DFT results

r2SCAN predicts that Li7PaO6 in R3, No. 146 has an E_f of -2.5 eV/atom.
rev-vdW-DF2 gives TiCu4Te2 in R-3m, No. 166 a net spin moment of 0.1 μB/atom.